| Crystal | Symmetry | Method | Result |
|---|---|---|---|
| BiScSe3 | P21/m | r2SCAN+rVV10 | elastic constant (C46) 2.7 GPa |
| hexagonal Y₃Mg₃PtGe₂ | P6̄2m | r2SCAN | interband ε2 (3 eV) 14; interband ε2 (5 eV) 7.3 |
| CsRb2RuF6 | Pmmn | r2SCAN | magnetisation 0.054 T |
| hexagonal SrPt₃In₃ | P6₃/m | r2SCAN | mean Bader charge (Sr) 1.45 e; mean Bader charge (Pt) -1.08 e; mean Bader charge (In) 0.60 e |
| orthorhombic La₄CoInTe | Cmcm | r2SCAN | resistivity times mean free path along worst axis 44.1 ×10⁻¹⁶ Ω m² |
| tetragonal YCuZnGa₂ | I4̄m2 | r2SCAN | formation energy -0.51 eV per atom |
| cubic Ra₂AmNbO₆ | Fm3̄m | r2SCAN | nearest neighbours (Nb–O) 2.01 Å; nearest neighbours (Am–O) 2.33 Å; nearest neighbours (Ra–O) 3.07 Å |
| monoclinic Mn₃Sn(PO₄)₄ | Pm | r2SCAN+U shifted to the HSE06 gap | refractive index at 589 nm (nearly perpendicular to the ab plane) 1.39; refractive index at 589 nm (at 10° from a) 1.80; refractive index at 589 nm (along b) 1.89 |
| monoclinic V₆RuRh₅ | P2/m | r2SCAN | states at the Fermi level per eV per atom of its element (V 3d) 0.79; states at the Fermi level per eV per atom of its element (Ru 4d) 0.36; states at the Fermi level per eV per atom of its element (Rh 4d) 0.33 |
| hexagonal dieuropium trioxide | - | r2SCAN | hole mass (in the ab plane) 2.6 m_e; hole mass (along c) 3.7 m_e |
| triclinic C₈H₁₈N₂S | P1̄ | r2SCAN+rVV10 | elastic constant (C11) 16.5 GPa; elastic constant (C12) 5.8 GPa; elastic constant (C13) 3.9 GPa; elastic constant (C22) 22.2 GPa; elastic constant (C23) 3.8 GPa; elastic constant (C33) 17.7 GPa |
| tetragonal SrCa₂ZnN | P4/mmm | r2SCAN+rVV10 | quadrupole coupling size (Ca) 9.84 MHz; highest NQR line (Ca) 2.11 MHz; field gradient Vzz (Zn) 1.26 ×10²¹ V/m²; field gradient's asymmetry (Zn) 0.00; quadrupole coupling size (Zn) 3.72 MHz; highest NQR line (Zn) 1.12 MHz |
| monoclinic La₃Ag₂Al₄ | C2/m | r2SCAN | electrons per atom (filled shells, Al 3p) 2.2; band centre from the Fermi level (filled shells, Al 3p) -2.10 eV |
| LiMgPtSb | F-43m | r2SCAN | colour CIELAB (L*) 72; colour CIELAB (a*) 0.00; colour CIELAB (b*) -1; colour CIELAB (C*) 1 |
| rhombohedral Sc₂ZrC₂ | R3̄m | r2SCAN | mean Bader charge (Sc) 1.24 e; mean Bader charge (Zr) 1.98 e; mean Bader charge (C) -2.23 e |
| orthorhombic Y₃GeO₇ | C222₁ | r2SCAN shifted to the HSE06 gap | refractive index at long wavelengths 2.14; electronic permittivity 4.60; refractive index at 589 nm 2.63; birefringence at long wavelengths 0.370; birefringence at 589 nm 1.005; onset of direct absorption at 1 per μm 1.77 eV |
| ScRuCuAl | Pmmm | r2SCAN | permittivity at 633 nm (ε1) 2.7; permittivity at 633 nm (ε2) 16 |
| rhombohedral Yb₃Ag₂Al₇ | R3̄m | r2SCAN | volume 19.4 Å³ per atom |
| Ti5Ga11 | P4mm | r2SCAN | permittivity at 633 nm (ε1) 7.9; permittivity at 633 nm (ε2) 27 |
| orthorhombic ZrNbW | Imma | r2SCAN | permittivity at 633 nm (ε1) 5.0; permittivity at 633 nm (ε2) 34 |
| Sc3Pd4Al | I4/mmm | r2SCAN | volume 16.9 Å³ per atom |
| orthorhombic Ba₃TaAs₃O | Pnma | r2SCAN+rVV10 | field gradient Vzz (Ta) 10.1 ×10²¹ V/m²; field gradient's asymmetry (Ta) 0.62; quadrupole coupling size (Ta) 777 MHz; highest NQR line (Ta) 160 MHz; field gradient Vzz (O) 0.37 ×10²¹ V/m²; field gradient's asymmetry (O) 0.30 |
| triclinic C₁₀H₂₈N₃₂O₈ | P1̄ | r2SCAN+rVV10 | mean electron effective mass 14.00 electron masses |
| La2Ir3Sn | R-3m | r2SCAN | states at the Fermi level per eV per atom of its element (La 5d) 0.62; states at the Fermi level per eV per atom of its element (La 4f) 0.10; states at the Fermi level per eV per atom of its element (Ir 5d) 0.49; states at the Fermi level per eV per atom of its element (Sn 5s) 0.089; states at the Fermi level per eV per atom of its element (Sn 5p) 0.30 |
| orthorhombic HoVB₄ | Pbam | r2SCAN | mean Bader charge (Ho) 1.65 e; mean Bader charge (V) 1.14 e; mean Bader charge (B) -0.70 e |
| monoclinic CaCrNpO₆ | C2/c | r2SCAN shifted to the HSE06 gap | refractive index at 589 nm (at 19° from c) 2.02; refractive index at 589 nm (at 21° from a) 2.41; refractive index at 589 nm (along b) 2.43 |
| Rb3Tl3SnO8 | R-3m | r2SCAN | field gradient Vzz (Rb) -12.1 ×10²¹ V/m²; field gradient's asymmetry (Rb) 0.35; quadrupole coupling size (Rb) 39.1 MHz; highest NQR line (Rb) 20.0 MHz; field gradient Vzz (Tl) 18.5 ×10²¹ V/m²; field gradient's asymmetry (Tl) 0.00 |
| hexagonal Ti₆PtSe₂ | P6̄2m | r2SCAN | mean Bader basin volume (Ti) 12.2 Å³; mean Bader basin volume (Pt) 26.7 Å³; mean Bader basin volume (Se) 23.4 Å³ |
| rhombohedral Ca₄CdF₁₀ | R3̄m | r2SCAN | mean Bader charge (Ca) 1.69 e; mean Bader charge (Cd) 1.53 e; mean Bader charge (F) -0.83 e |
| Sr(OH)Cl·4H2O | P-1 | r2SCAN+rVV10 | mean electron effective mass 0.52 electron masses |
| monoclinic SrHgBe₂F₈ | C2/m | r2SCAN | electron density of states mass 1.1 m_e; effective density of conduction states at 300 K 3e+19 per cm³; distance to the next conduction band 3.65 eV; hole mass 12 m_e; hole density of states mass 19 m_e; effective density of valence states at 300 K 2e+21 per cm³ |
| tetragonal TiNi₄P₂ | P4₂/mnm | r2SCAN | mean Bader charge (Ti) 1.54 e; mean Bader charge (Ni) -0.02 e; mean Bader charge (P) -0.73 e |